DFT results

| formula | functional | remark | ΔH‡ (298 K, singlet path, vs. separated reactants) [kJ mol⁻¹] |
|---|---|---|---|
| gas-phase formation of GeH3Cl and BH2Cl from GeH2Cl2 and BH3 via ligand exchange | PW6B95-D3(BJ)//ωB97X-D3(BJ) | not checked against measurements | 22.1 |